Simulation summary

According to HSE06, Cu₂MgIn₂S₅ (Cm, no. 8) has a computed band gap Eg of 1.24 eV. According to r2SCAN, VFe₃Si₂ (P3̄m1, no. 164) has a computed band gap Eg of 0.00 eV. According to HSE06+D3, AgBe2GaTe4 (I-42m) has a computed band gap Eg of 1.66 eV. At the G0W0 with spin-orbit coupling level, Mg₂Sn₂As₃P (C2, no. 5) shows a computed band gap Eg of 1.57 eV.